Calculated properties

1. ordered InSe<sub>0.75</sub>S<sub>0.25</sub> [R3m, no. 160], +0.5% strain applied along the [11-20] axis: rVV10 (remark: doubtful: the gap is so narrow that the bands may be crossed or inverted) computed lowest direct bandgap 0.193 eV
2. Mg1 S3 Zn2 [P3m1, no. 156], -0.5% equibiaxial strain in (0001): DD-r2SCANH computed lowest direct bandgap 4.194 eV
3. RuAl2 [Fddd], +0.75% uniaxial strain along [010]: DFT-HSE06 computed lowest direct bandgap 1.731 eV, strain energy E<sub>s</sub> 0.750 meV per atom, uniaxial stress (tension positive) 2.339 GPa
4. Ge5 Se5 Sn1 Te1 [P3m1, no. 156], external pressure of 1 GPa: DFT-r2SCAN computed lowest direct bandgap 0.531 eV
5. GaSn3C3N [Pm]: B1WC computed lowest direct bandgap 1.471 eV
6. Ca2 Cd1 F2 Se2 [P-4m2, no. 115]: DD-r2SCANH computed lowest direct bandgap 3.825 eV
7. Li5 P1 S1 [P4/mmm, no. 123], uniaxial ε_[001] = +1.6%, ε<sub>⊥</sub> = 0: DFT-r2SCAN computed lowest direct bandgap 2.545 eV
8. KBa2AgBr6 [R3]: DFT-HSE06 computed lowest direct bandgap 4.551 eV
9. As2 Hf1 Na2 [P-3m1, no. 164], at the lattice parameters of Na<sub>2</sub>ThAs<sub>2</sub>: EV93 computed lowest direct bandgap 0.839 eV
10. magnesium tellurite molybdate [P312, no. 149]: DFT-HSE06 computed lowest direct bandgap 1.973 eV, hole effective mass (harmonic mean over directions) 1.317 m_0
11. zinc blende beryllium monoxide, (001)-plane biaxial strain: +3%, cell clamped out of plane: GLLB-SC computed lowest direct bandgap 10.44 eV [expt.: unstrained BeO (wurtzite, P63mc): band gap = 10.59 eV]
12. indium orthoniobate [F-43m, no. 216]: DFT-r2SCAN computed lowest direct bandgap 5.013 eV